With hybrid DFT (HSE06), we obtain for Mo3Rh in Pm-3n a calculated band gap of 0.0 eV.